formula & space group & system & functional & result \\
\hline
monoclinic Li$_{4}$Mg & C2/m, no. 12 & +1.5% (001) biaxial strain & MACE-MPA-0 (machine-learned potential) & cell volume per atom 20.9 A^3/atom \\
CaCdZn6S8 & P-42m & - & PBE & ΔE$_{f}$ -0.88 eV/atom \\